First-principles data

When a Si3≡Si• dangling bond near the SiO2/Si(001) interface, model 3 (0.8 Å into the Si from interface 2, total charge +1, reaction: Si-H + H in a bond of the channel → bare Si + H2) is calculated with HSE (remark: one path at one site in one model; the H2 is bound to the site; this method missed its lab check), the energy of the transition state relative to the neutral dangling bond alone, H2 in the gas and a hole at the valence edge of Si is 0.50 eV and the energy of the final state relative to the neutral dangling bond alone, H2 in the gas and a hole at the valence edge of Si is 0.13 eV.
We ran r²SCAN on a Si dangling bond with three Si back-bonds in the near-interface region of Si(001) covered by HfSiO4 (0.5 Å into the Si from interface 2, the lower (001) face of Si against HfSiO4, total charge +1, reaction: Si-H + H on an anion → bare Si + H2) (remark: one path at one site in one model; the H2 is bound to the site; the same calculation in HSE06 missed its lab check) and found that its energy of the transition state relative to the neutral dangling bond alone, H2 in the gas and a hole at the valence edge of Si is 0.13 eV.
We ran HSE on silicon dangling bond with two Si neighbors and one O neighbor, near the interface between Si(001) and HfO2 (0.6 Å into the Si from interface 2, the lower (001) face of Si against HfO2, total charge +1, reaction: Si-H + H on an anion → bare Si + H2) (remark: one path at one site in one model; this method missed its lab check) and found that its energy of the transition state relative to the neutral dangling bond alone, H2 in the gas and a hole at the valence edge of Si is -0.25 eV and its energy of the final state relative to the neutral dangling bond alone, H2 in the gas and a hole at the valence edge of Si is -0.32 eV.
We ran HISS on a Si dangling bond (backed by three Si, a centre of the Pb family) near the interface of Si4O5N2/Si(001) interface (0.9 Å into the Si from interface 1, total charge +1, reaction: among the atoms of Si-H + H in a bond of the channel, a step that breaks Si-H and Si-H and forms Si-Si and H-H) (remark: one path at one site in one model; a more direct path may be much lower; the H2 is bound to the site; the same calculation in HSE06 missed its lab check) and found that its energy of the transition state relative to the neutral dangling bond alone, H2 in the gas and a hole at the valence edge of Si is 0.35 eV.